| Formula | Symmetry | Case | Method | VBM depth below vacuum [eV] |
|---|---|---|---|---|
| (001) calcium dioxide surface | Immm | 11.4 Å film | r2SCAN | 4.06 |
| (010) Hg₃S₂Se surface | Cc | 12.7 Å film | PBEsol | 5.39 |
| KPbF2Br | Cmcm | (100) surface, 8.9 Å film | r2SCAN | 6.48 |
| vanadium trifluoride oxide | Cmc2₁ | two-dimensional crystal, 1 layer | rVV10 | 10.01 |